Computed values

Mn3Si (Pm-3m); r2SCAN; incompressibility: 63 GPa